DFT results

O-site vacancy near the SiO2 (nitrided)/SiC (4H, polar faces) interface, 1.5 Å into the amorphous SiO2 film, measured from interface 2 (C-polar (000-1) surface of 4H-SiC in contact with nitrided SiO2), site with 2-fold coordination to Si
functional: HSE06 hybrid DFT
remark: one site in one model; this method missed its lab check
Fermi-contact term A_iso for Si-29, atom of highest spin density, q = +1: -972.5 MHz

Si3N4/Si(111) interface with a nearby nitrogen vacancy, z = 2.9 Å into a-Si3N4 (z = 0 at interface 2), bonding neighbors: 3 Si
functional: HSE06 hybrid DFT
remark: one site in one model; this method missed its lab check
Fermi-contact term A_iso for Si-29, atom of highest spin density, q = 0: -669.4 MHz

a Si dangling bond (backed by two Si and one Ge) near the interface of nitrided SiO2 on Si0.75Ge0.25(110) strained to Si, 1.0 Å into the Si0.75Ge0.25 from interface 2
functional: HSE06 hybrid DFT
remark: one site in one model; this method missed its lab check
Fermi-contact term A_iso for Si-29, atom of highest spin density, q = 0: -271.3 MHz

interstitial H in the SiO2/Si(111) interface region, site in a-SiO2 at 0.1 Å from interface no. 2, coordinated by 2 Si in the +1 state and by 1 Si in the -1 state
functional: HSE06 hybrid DFT
remark: one site in one model; this method missed its lab check
Fermi-contact term A_iso for Si-29, atom of highest spin density, q = 0: -244.1 MHz

N3≡Si• dangling bond near the Si3N4/Al0.25Ga0.75N polar-face interfaces, depth 5.1 Å in a-Si3N4 from interface 2 with the N face (000-1) of Al0.25Ga0.75N
functional: HSE06 hybrid DFT
remark: one site in one model; this method missed its lab check
Fermi-contact term A_iso for Si-29, atom of highest spin density, q = 0: -834.8 MHz

antimony substituting for a threefold-coordinated silicon atom bonded to three nitrogen atoms close to the interface of SiO2 on Si3N4, depth in a-Si3N4 = 2.0 Å, relative to interface 1
functional: HSE06 hybrid DFT
remark: one site in one model; this method missed its lab check
Fermi-contact term A_iso for Si-29, atom of highest spin density, q = -1: -780.4 MHz